PBE+D3 run on B1 BaO finished: B0 = 71 GPa [lab value: bulk modulus 72 GPa (rock salt, 280 K, adiabatic, Hill average of single-crystal constants, ultrasonic pulse)]
PET-MAD-S 1.6+D3(BJ) (machine-learned potential) run on Ga3InTe4 (P3m1, #156) finished: B0 = 24 GPa
GGA-PBEsol run on CdMg4SSe4 (Imm2, #44) finished: B0 = 50 GPa
MACE-MPA-0 (machine-learned potential) run on CoCrSeTe (P3m1, #156) finished: B0 = 75 GPa
MACE-MPA-0 (machine-learned potential) run on LaPbAlTiO6 (P4/nmm) finished: B0 = 184 GPa
MACE-MPA-0 (machine-learned potential) run on NaO3Ta (R3c, #161) finished: B0 = 126 GPa
PET-OMat-S (machine-learned potential) run on CrMoB4 (P-6m2) finished: B0 = 295 GPa
GGA-PBE run on zincblende BiGa (F-43m, #216) finished: B0 = 37 GPa